With PBE+D3(BJ), we obtain for a 2D form of tungsten rhenium sulfide (W2ReS6) [Cm, #8] (1L) a cleaving energy of 0.60 J/m^2.
With rev-vdW-DF2, we obtain for a 2D form of 3R-NbS2 (2 layers thick) (remark: doubtful: differences from other cells or methods may come from unequal k-meshes, smearings or other settings) a cleaving energy of 0.42 J/m^2.
Calculations on a 2D form of indium gallium selenide (InGaSe2) [C2/m, #12] (2 layers thick) with PET-OMat-S+D3(BJ) (machine-learned potential) yield a cleaving energy of 0.41 J/m^2.
With rev-vdW-DF2, we obtain for a 2D form of PbBrI [R3m, #160] (1L) a cleaving energy of 0.18 J/m^2.
Calculations on a 2D form of WSeTe [P63mc, #186] (2 layers thick) with rVV10 yield a cleaving energy of 0.52 J/m^2.
With CHGNet 0.3.0+D3(BJ) (machine-learned potential), we obtain for a sheet of ZrSnS4 [P2/m] (1 layer) a cleaving energy of 0.40 J/m^2.
With PET-OMat-S+D3(BJ) (machine-learned potential), we obtain for a sheet of TaVO5 [P21/m] (2 layers) a cleaving energy of 0.48 J/m^2.
With PBEsol+D3(BJ), we obtain for a 2D form of Sb2Te3 [R-3m, #166] (1L) a cleaving energy of 0.79 J/m^2.
With PBE+D3, we obtain for a 2D form of bismuth telluride (Bi2Te3) [R-3m, #166] (1L) a cleaving energy of 0.38 J/m^2.
Calculations on a 2D form of B3P2N [Cmcm, #63] (2 layers thick) with rev-vdW-DF2 yield a cleaving energy of 0.40 J/m^2.
Calculations on a 2D form of tantalum tungsten sulfide (TaWS4) [Cm, #8] (1L) with r2SCAN+D3(BJ)-ATM yield a cleaving energy of 0.35 J/m^2.
Calculations on a sheet of Sn2SSe3 [Pm] (1 layer) with rev-vdW-DF2 yield a cleaving energy of 0.32 J/m^2.
With PBE+D3(BJ), we obtain for a 2D form of gallium sulfide (GaS) [R-3m, #166] (4 layers thick) a cleaving energy of 0.31 J/m^2.
Calculations on a 2D form of 2H-PbI2 (2 layers thick) with PET-MAD-S 1.6+D3(BJ) (machine-learned potential) yield a cleaving energy of 0.19 J/m^2.
Calculations on a 2D form of tetragonal SnO (2 layers thick) with PBE+D3(BJ) yield a cleaving energy of 0.57 J/m^2.
With LDA, we obtain for a 2D form of Sb2S3 [Pnma, #62] (2 layers thick) a cleaving energy of 0.46 J/m^2.